Formula, Symmetry, Case, Theory, Remark, Result
BiSbTe3, "P2/m, no. 10", "Sn_Te, an ordered alloy, on the 2n site with 1 Sb + 2 Bi neighbours at a mean 3.04 Å", DD-RSH-CAM, "an unsure finite-size correction; spin-orbit coupling matters here, and is left out; a charge may not be stable; this method missed its lab check", transition level above valence band (+2/0) 0.04 eV; transition level below conduction band (+2/0) 0.43 eV
gaseous HfI, -, name: hafnium monoiodide, G0W0@ωB97X-D3(BJ)//ωB97X-D3(BJ), not checked against measurements, "binding energy of occupied level 1 (counted from the highest, with levels of like energy grouped) 6.8 eV; binding energy of occupied level 2 (counted from the highest, with levels of like energy grouped) 6.9 eV; binding energy of occupied level 3 (counted from the highest, with levels of like energy grouped) 7.5 eV; binding energy of occupied level 4 (counted from the highest, with levels of like energy grouped) 10.2 eV; binding energy of occupied level 5 (counted from the highest, with levels of like energy grouped) 11.4 eV; binding energy of occupied level 6 (counted from the highest, with levels of like energy grouped) 20.8 eV"
bare monoclinic HfO2(-111), -, "reaction SiH3(NSi2H6) → SiH3* + NSi2H6* (dissociative adsorption), 1.31 nm² cell", r2SCAN+rVV10, -, length of the new Si-O bond in the product 1.65 Å; length of the new N-Hf bond in the product 2.15 Å
reaction Hf(N(CH3)2)3(Cp)* → Hf(N(CH3)2)2(Cp)* + N(CH3)2* on Hf/N-terminated HfN(100), -, -, RPBE//rev-vdW-DF2, this method puts whole depositions too far uphill, reaction energy (each species adsorbed separately) -1.52 eV
"Si(100)-(2×1), with one H on each dimer atom", -, "reaction Si-H* + In(acac)3 → Si-In(acac)2* + Hacac (ligand exchange on a hydrogen-ended surface), 1.18 nm² cell", r2SCAN+rVV10, "its k-points omit Γ, so the gap may be too wide", "highest occupied level of the slab (before the step, relative to vacuum) -5.26 eV; lowest unoccupied level of the slab (before the step, relative to vacuum) -3.56 eV; highest occupied level of the slab (after the step, with any gaseous product gone, relative to vacuum) -4.58 eV; lowest unoccupied level of the slab (after the step, with any gaseous product gone, relative to vacuum) -2.88 eV"
"F-doped amorphous Ga-Zn-O (one F_O, Ga:Zn = 5:1)", -, mean over sites, r2SCAN + transition-state theory, a learned potential made the glass; not checked against measurements; a lower hop is often missed; one hop doesn't show how mobile it is, "log10 of the lowest-barrier hop's rate per second (charge +1, F moves to another place, at 100 °C) -3.8; log10 of the lowest-barrier hop's rate per second (charge +1, F moves to another place, at 250 °C) 1.1; log10 of the lowest-barrier hop's rate per second (charge +1, F moves to another place, at 400 °C) 3.8"
magnesium oxide (MgO), "Fm-3m, no. 225", "Ti_Mg, charge +1, 1 unpaired electron", PBEsol, -, distance from Ti to O (the 2 nearest O) 2.02 Å; distance from Ti to O (the 3rd to 6th nearest O) 2.09 Å
V_Ge near the interface of SiO2 on a strain-relaxed Si0.25Ge0.75(001) substrate, -, "3.3 Å into the Si0.25Ge0.75 from interface 2, at a site bonded to 3 Ge + 1 Si", HSE06, one site in one model; this method missed its lab check, isotropic Ge-73 hyperfine coupling of the atom with the most spin (charge state +1) -149.5 MHz